Simulation summary

In$_5$GaAl$_4$As$_2$Sb$_8$ (C2, monoclinic) / PBEsol / energy of mixing from Ga3Al2AsSb4 and In3Al2AsSb4 in the Imm2 structure: 3.717 meV/atom